compound; case; theory; remark; initial-state Ga 1s binding-energy shift (relative to its element's mean in the defect-free film) [eV]; initial-state Ga 1s binding-energy shift (relative to the same atom without the defect) [eV]
amorphous In-Ga-Zn-O (In:Ga:Zn = 1:4:1); "Ga atom (bonded to 4 O; 3.79 Å from the defect) at an O vacancy (charge 0; the missing O was bonded to 1 Ga and 2 Zn; nearest metals Zn at 1.5 Å, Ga at 1.7 Å, Zn at 1.9 Å, Ga at 3.2 Å and In at 3.6 Å)"; r²SCAN; "not checked against measurements; a learned potential made the glass; includes a lasting rearrangement of the glass; with the core hole its sign may differ"; 0.04; 0.09
amorphous Ga-Zn mixed oxide with a molar Ga-to-Zn ratio of 5:1; "Ga atom (bonded to 4 O; 3.60 Å from the defect) at an O vacancy holding two H (charge +2; as one H on metal and a hydroxyl; the missing O was bonded to 3 Ga; nearest metals Ga at 1.9 Å, Ga at 2.0 Å, Ga at 2.1 Å, Zn at 3.0 Å and Ga at 3.1 Å)"; r²SCAN; "not checked against measurements; a learned potential made the glass; without the cell's charged background, about 0.2 eV higher per unit of positive charge; with the core hole its sign may differ"; 0.34; -0.04
amorphous In-Ga mixed oxide with a molar In-to-Ga ratio of 1:5; "Ga atom (bonded to 4 O; 3.71 Å from the defect) at an O vacancy holding two H (charge +2; as one H on metal and a hydroxyl; the missing O was bonded to 1 In and 2 Ga; nearest metals Ga at 1.8 Å, Ga at 1.9 Å, In at 2.3 Å, Ga at 3.1 Å and Ga at 3.3 Å)"; r²SCAN; "not checked against measurements; a learned potential made the glass; without the cell's charged background, about 0.2 eV higher per unit of positive charge; with the core hole its sign may differ"; 0.17; -0.08
amorphous In-Ga-Zn oxide (In:Ga:Zn = 1:3:6); "Ga atom (bonded to 4 O; 3.04 Å from the defect) at an O vacancy holding one H (charge +1; as H on metal; the missing O was bonded to 1 Ga and 3 Zn; nearest metals Zn at 1.6 Å, Ga at 2.3 Å, Zn at 2.5 Å, Ga at 3.0 Å and Zn at 3.2 Å)"; r²SCAN; "not checked against measurements; a learned potential made the glass; without the cell's charged background, about 0.2 eV higher per unit of positive charge; with the core hole its sign may differ"; 0.36; -0.06
amorphous In-Ga-Zn-O (In:Ga:Zn = 2:3:1); "Ga atom (bonded to 5 O; 3.91 Å from the defect) (the higher in shift of 2 such) at an O vacancy holding two H (charge +2; as one H on metal and a hydroxyl; the missing O was bonded to 1 In and 2 Ga; nearest metals Ga at 1.9 Å, In at 2.1 Å, Ga at 2.5 Å, In at 3.1 Å and Ga at 3.5 Å)"; r²SCAN; "not checked against measurements; a learned potential made the glass; without the cell's charged background, about 0.2 eV higher per unit of positive charge; with the core hole its sign may differ"; -0.09; -0.02
amorphous In-Ga-Zn-O (In:Ga:Zn = 1:3:2); "Ga atom (bonded to 5 O; 3.57 Å from the defect) at an O vacancy (charge +2; the missing O was bonded to 3 Ga and 1 Zn; nearest metals Ga at 2.1 Å, Ga at 2.3 Å, Ga at 2.3 Å, Zn at 2.4 Å and Ga at 3.0 Å)"; r²SCAN; "not checked against measurements; a learned potential made the glass; without the cell's charged background, about 0.2 eV higher per unit of positive charge; with the core hole its sign may differ"; 0.17; 0.13
amorphous In-Ga mixed oxide with a molar In-to-Ga ratio of 2:1; "Ga atom (neighbours O at 1.95, 1.95, 1.97, 1.97 and 2.08 Å; H at 1.74 Å; nearest metal In at 2.78 Å; 1.74 Å from the defect) at an O vacancy holding one H (charge -1; as H on metal; the missing O was bonded to 2 In and 1 Ga; nearest metals Ga at 1.8 Å, In at 2.0 Å, In at 2.4 Å, In at 3.4 Å and In at 3.5 Å)"; r²SCAN; "not checked against measurements; a learned potential made the glass; it may ionize in a larger cell; metals trap two of the electrons, and in HSE06 such forms are almost never as stable as charge +1; includes a lasting rearrangement of the glass; without the cell's charged background, about 0.2 eV higher per unit of positive charge; with the core hole its sign may differ"; -0.12; 0.59
amorphous In-Ga-Zn oxide (In:Ga:Zn = 1:1:2); "Ga atom (bonded to 4 O; 3.89 Å from the defect) (the higher in shift of 2 such) at an O vacancy holding one H (charge +1; as H on metal; the missing O was bonded to 1 In and 2 Zn; nearest metals Zn at 1.9 Å, Zn at 1.9 Å, In at 2.8 Å, Ga at 3.2 Å and Ga at 3.4 Å)"; r²SCAN; "not checked against measurements; a learned potential made the glass; without the cell's charged background, about 0.2 eV higher per unit of positive charge; with the core hole its sign may differ"; -0.14; -0.12
amorphous In-Ga mixed oxide with a molar In-to-Ga ratio of 3:1; "Ga atom (neighbours O at 1.83, 1.84, 1.91 and 1.97 Å; nearest metal Ga at 3.17 Å; 2.04 Å from the defect) at an O vacancy (charge +2; the missing O was bonded to 3 In and 1 Ga; nearest metals Ga at 2.0 Å, In at 2.3 Å, In at 2.7 Å, In at 2.8 Å and In at 3.1 Å)"; r²SCAN; "not checked against measurements; a learned potential made the glass; without the cell's charged background, about 0.2 eV higher per unit of positive charge; with the core hole its sign may differ"; 0.57; 0.54
Ga2O3 with an amorphous structure; "Ga atom (bonded to 4 O and 1 H; to 5 O without the defect; 1.89 Å from the defect) at an O vacancy holding one H (charge -1; as H on metal; the missing O was bonded to 3 Ga; nearest metals Ga at 1.9 Å, Ga at 2.0 Å, Ga at 2.2 Å, Ga at 3.0 Å and Ga at 3.2 Å)"; r²SCAN; "not checked against measurements; a learned potential made the glass; metals trap two of the electrons; without the cell's charged background, about 0.2 eV higher per unit of positive charge; with the core hole its sign may differ"; 0.09; 0.57
amorphous In-Ga-Zn-O (In:Ga:Zn = 2:1:3); "Ga atom (bonded to 4 O; 3.19 Å from the defect) at interstitial H (charge -1; as a hydroxyl; nearest metals Zn at 2.1 Å, Zn at 2.3 Å, Zn at 2.4 Å, In at 2.5 Å and In at 2.7 Å)"; r²SCAN; "not checked against measurements; a learned potential made the glass; the structure isn't a minimum in HSE06; metals trap two of the electrons, and in HSE06 such forms are almost never as stable as charge +1; includes a lasting rearrangement of the glass; without the cell's charged background, about 0.2 eV higher per unit of positive charge; with the core hole its sign may differ"; -0.08; -0.13
amorphous Ga-Zn oxide (Ga:Zn = 1:2); "Ga atom (bonded to 4 O; 3.43 Å from the defect) at interstitial H (charge -1; as a hydroxyl; nearest metals Ga at 2.4 Å, Ga at 2.6 Å, Zn at 2.6 Å, Zn at 2.8 Å and Zn at 3.0 Å)"; r²SCAN; "not checked against measurements; a learned potential made the glass; metals trap two of the electrons, and in HSE06 such forms are almost never as stable as charge +1; without the cell's charged background, about 0.2 eV higher per unit of positive charge; with the core hole its sign may differ"; 0.04; 0.00